Computed values

r2SCAN+rVV10 predicts that Nb(110) deposited on SrF2(110), coincidence cell 2 (remark: this method failed a lab check: work of separation) has a W_sep of 0.670 J/m2. r2SCAN+rVV10 with HSE06 band edges gives a NbGa3(112) contact on cubic ZnS(110), coincidence cell 2 (remark: this method failed a lab check: a barrier's change between two metals on one substrate) an electron Schottky barrier of 1.35 eV and a hole Schottky barrier of 2.05 eV.